Computed values

β-Si3N4(0001) with 6.0 NH2 and 6.0 NH per nm², etch step (*N)2SiF2 + HCOOH(g) → (*N)SiF2(OCHO) + *NH (HCOOH breaking the Si-N back bond; once the site has reacted with 1 HF; the site also has a dative bond to *NH2), 1.50 nm² cell
functional: transition-state theory on r2SCAN+rVV10
remark: this method missed its lab check on barriers
log10 of the rate of passage through the TS in s⁻¹ per free site from the gas-phase reactant at 1 Torr and 250 °C: -24.2
log10 of the rate of passage through the TS in s⁻¹ per free site from the gas-phase reactant at 1 Torr and 600 °C: -14.7
common logarithm of the rate coefficient in s⁻¹ for crossing the barrier from the adsorbed state at 25 °C: -43.9
common logarithm of the rate coefficient in s⁻¹ for crossing the barrier from the adsorbed state at 250 °C: -20.3
common logarithm of the rate coefficient in s⁻¹ for crossing the barrier from the adsorbed state at 600 °C: -7.8

Si(111) surface with each topmost Si atom bonded to one H atom, etch step (*Si)3Si• + HBr(g) → (*Si)3SiBr + H(g) (the dangling bond taking Br from HBr), 1.15 nm² surface cell
functional: transition-state theory on HSE06-D3(BJ)//r2SCAN+rVV10 with a ωB97M-V cluster correction
remark: r2SCAN+rVV10 missed its lab check on barriers; semilocal DFT tends to lower or remove radicals' barriers
log10 of the rate of passage through the TS in s⁻¹ per free site from the gas-phase reactant at 1 Torr and 25 °C: -2.3
log10 of the rate of passage through the TS in s⁻¹ per free site from the gas-phase reactant at 1 Torr and 250 °C: 0.4
log10 of the rate of passage through the TS in s⁻¹ per free site from the gas-phase reactant at 1 Torr and 600 °C: 2.1
common logarithm of the rate coefficient in s⁻¹ for crossing the barrier from the adsorbed state at 25 °C: 4.8
common logarithm of the rate coefficient in s⁻¹ for crossing the barrier from the adsorbed state at 250 °C: 8.7

GaF3(01-12) at its fivefold site, ligand transfer F* + SiCl2(CH3)2 → Cl* + SiFCl(CH3)2, which hands Cl to a top Ga atom (originally bonded to 5 F), 2.01 nm² cell
functional: transition-state theory on HSE06-D3(BJ)//r2SCAN+rVV10
remark: r2SCAN+rVV10 missed its lab check on barriers
lg(r/s⁻¹) per free surface site at 250 °C, starting from the gas at a pressure of 1 Torr: 3.9
lg(r/s⁻¹) per free surface site at 350 °C, starting from the gas at a pressure of 1 Torr: 3.3
log10 of the unimolecular rate constant in s⁻¹ at 150 °C, adsorbed state to transition state: 6.4
log10 of the unimolecular rate constant in s⁻¹ at 250 °C, adsorbed state to transition state: 7.5
log10 of the unimolecular rate constant in s⁻¹ at 350 °C, adsorbed state to transition state: 8.3

Cl-covered Ge(110), reaction SiH4(g) + Cl* → H* + SiH3Cl(g) (exchange with a surface group; the two bonds swap partners) at a surface Ge atom, 1.36 nm² cell
functional: transition-state theory on ωB97M-V//r2SCAN+rVV10
remark: not checked against measurements; includes the strain of a crowded layer
log rate (base 10, s⁻¹ per free site) with the gas at 1 Torr as the initial state, at 300 °C: -13.8
log rate (base 10, s⁻¹ per free site) with the gas at 1 Torr as the initial state, at 400 °C: -11.4
log rate (base 10, s⁻¹ per free site) with the gas at 1 Torr as the initial state, at 500 °C: -9.5
log10 of the rate coefficient in s⁻¹ for crossing the barrier out of the adsorbed state at 300 °C: -7.2
log10 of the rate coefficient in s⁻¹ for crossing the barrier out of the adsorbed state at 400 °C: -4.7